TaNbV3Mn (R3m), +2% biaxial strain in the (0001) plane by DFT-PBE → calculated band-gap energy 0.00 eV
YLi2Te2F (Cmmm) by PET-MAD-S 1.6 (machine-learned potential) → ΔEf -1.89 eV per atom
NbTlSi2 (P63mc) by PET-MAD-S 1.6 (machine-learned potential) → mean atomic volume 19.9 A^3/atom
BiScO3 (R3c) by MACE-MPA-0+D3(BJ) (machine-learned potential) (remark: without LO-TO splitting) → maximum zone-center phonon frequency (no LO-TO splitting) 639 1/cm
Sn3HfSe6S2, isolated sheet, +1.5% biaxial strain in its plane by DFT-PBE (remark: doubtful) → hole effective mass (harmonic mean over directions) 0.483 m₀
SrSnTi2O6 (P4mm) by MACE-MPA-0 (machine-learned potential) (remark: doubtful: it relaxed to a cell whose proportions differ from the given one's by over 8%) → mean atomic volume 13.6 A^3/atom
Pt2Ni2GeSi3 (Pm), +2% biaxial strain in the (100) plane by MACE-MPA-0 (machine-learned potential) → ΔE vs. the undeformed cell 6.797 meV/atom, average in-plane stress (tensile positive) 3.746 GPa
ordered Mg0.75Zn0.25O (Pm-3m), +2.4% shear strain between [001] and [110] by PBE+D3(BJ) → ΔE vs. the undeformed cell 2.100 meV/atom, shear stress τ 3.072 GPa
CuAgBr2 (P3m1) by DFT-PBE → CBM effective mass 0.14 m₀
Ga3In5Te3Se5 (Cm), -1% uniaxial strain along [010] by PBE+D3(BJ) (remark: doubtful: the gap is so narrow that the bands may be inverted) → CBM effective mass 0.06 m₀
GeBi2Sb2I2 (R-3m), -1.6% biaxial strain in the (0001) plane by r2SCAN+rVV10 → calculated band-gap energy 0.16 eV
TaBiSe4, isolated sheet, -0.5% uniaxial strain in its plane, at right angles to a shortest lattice vector by DFT-PBEsol → E_vac − EF 5.64 eV